First-principles data

| Crystal | Case | Method | Remark | Result |
|---|---|---|---|---|
| clean TiN(100) surface | reaction Ru(EtCp)2 → C14H17Ru* + H* (by C-H scission, on the surface's metal atoms; Ru(EtCp)2 = bis(ethylcyclopentadienyl)ruthenium) at a full inhibitor layer of acetylacetone (enol) (bound by Hacac → C5H7O2* + ½ H2; 3.4 per nm²), less one molecule per cell,, 1.78 nm² supercell, gas pressure 10 Pa | transition-state theory on r2SCAN+rVV10 | not checked against measurements; a product has no bond to the surface, and might desorb; assumes that the H is carried off; its electronic state is in doubt; with estimated vibrations | log₁₀ of the net reaction rate per surface site (s⁻¹) at 150 °C, side reactions ignored -15.3; log₁₀ of the net reaction rate per surface site (s⁻¹) at 250 °C, side reactions ignored -12.5; log₁₀ of the net reaction rate per surface site (s⁻¹) at 350 °C, side reactions ignored -10.6 |
| amorphous In-Ga-Zn oxide (In:Ga:Zn = 5:1:6) | In atom (bonded to 5 O at 2.03 to 2.21 Å), defect-free, quenched sample 4 | r2SCAN with semicore states | such values missed their lab check, which had only other elements; a learned potential made the glass | C_Q(¹¹⁵In) 422 MHz |
| zincite (zinc(II) oxide) | $\mathrm{N_{i}}$, charge +1, spin 1, about Cs symmetry, nucleus: O with 4 Zn at 1.92 to 1.98 Å, 2.95 Å from the atom with the most spin, mean of 2 alike | PBEsol on HSE06 geometries | - | ¹⁷O A$_{iso}$ -5.44 MHz; electron–nuclear dipolar coupling constant T for ¹⁷O (A∥ = A$_{iso}$ + 2T) -2.63 MHz; ¹⁷O nuclear quadrupole coupling e²Qq/h -0.91 MHz; ∫(ρ↑ − ρ↓) dV over the atom's Voronoi cell 0.031 electrons |
| amorphous In-Ga-O with In:Ga = 1:2 | O atom (bonded to 3 Ga at 1.86 to 1.92 Å), no defects, quench #1 | r2SCAN meta-GGA | such values missed their lab check; a learned potential made the glass | ¹⁷O C_Q 4.92 MHz; electric-field-gradient (EFG) asymmetry η 0.65 |
| zinc-blende silicon carbide | $\mathrm{Ni_{Si}}$, defect charge -1, spin moment 3 μ$_B$, concentration 1·10²⁰ cm⁻³, neglecting scattering by free electrons and holes | r2SCAN + T-matrix and Boltzmann transport | this method missed its lab check on dopants that give free carriers; the defect's scattering is probably a little low; leaves out scattering by the defect's spin or reorientation; may not be converged in the phonon mesh | lattice thermal conductivity (T = 300 K, boundary mean free path Λ$_b$ = 20 nm) 29.8 W/m·K; lattice thermal conductivity (T = 300 K, boundary mean free path Λ$_b$ = 100 nm) 65.5 W/m·K; lattice thermal conductivity (T = 300 K, boundary mean free path Λ$_b$ = 1000 nm) 117 W/m·K |
| amorphous In-Ga-Zn oxide (In:Ga:Zn = 1:1:4) | Zn atom (bonded to 4 O; 3.45 Å from the defect) at an O vacancy holding one H (charge +1; as H on metal; the missing O was bonded to 4 Zn; nearest metals Zn at 2.0 Å, Zn at 2.0 Å, Zn at 2.0 Å, Zn at 3.0 Å and Zn at 3.4 Å) | HSE06 on r2SCAN geometries | such values missed their lab check; a learned potential made the glass; the sign means little, as η is near 1 | ⁶⁷Zn quadrupole coupling C_Q (eQV_zz/h) -32.8 MHz |
| an O vacancy in a stack of amorphous HfO2 between TiN(001) electrodes | 6.2 Å from the electrode's outer plane at interface 1, in the amorphous HfO2, at a site bonded to 3 Hf, 8.6×10¹³ per cm² | HSE06 hybrid DFT | one site in one model | formal charge state of the defect at the electrode's E$_F$ 2 e; electrons donated by the defect to the electrode (Bader) 0.83; shortest distance across the vacancy, Hf-Hf 3.17 Å |
| clean Si(001)-2×1 with a single Sb atom at the nearest non-bonded equivalent surface site | reaction SiH4(g) → SiH3* + H* (dissociative adsorption) at the two atoms of one dimer (bare Si and bare Si), 2.36 nm² simulation cell | transition-state theory on rev-vdW-DF2//r2SCAN+rVV10 | r2SCAN+rVV10 missed its lab check on barriers | log10(rate/s⁻¹) per free site from the gas at 1 Torr, 400 °C 2.5; log10(rate/s⁻¹) per free site from the gas at 1 Torr, 600 °C 2.6; log10(rate/s⁻¹) per free site from the gas at 1 Torr, 800 °C 2.8; log10(rate/s⁻¹) per free site from the gas at 1 Torr, 1000 °C 2.9; common logarithm of the rate constant in s⁻¹ for the adsorbed reactant to cross the barrier at 400 °C 9.8; common logarithm of the rate constant in s⁻¹ for the adsorbed reactant to cross the barrier at 600 °C 10.3 |